{"compound": "amorphous oxide with a metal composition of In:Ga:Zn = 1:4:1", "system": "In atom (with a share of the trapped electrons; neighbours O at 2.20, 2.22, 2.26, 2.30 and 2.43 Å; nearest metal Ga at 2.76 Å; 2.92 Å from the defect) at interstitial H (charge -1; as a hydroxyl; nearest metals Ga at 2.4 Å, Zn at 2.4 Å, Ga at 2.5 Å, Ga at 2.5 Å and In at 2.8 Å)", "method": "DFT-r2SCAN", "remark": "such values missed their lab check, which had only other elements; a learned potential made the glass; metals trap two of the electrons, and in HSE06 such forms are almost never as stable as charge +1", "QCC C_Q for In-115 [MHz]": -238, "EFG asymmetry parameter η": 0.52}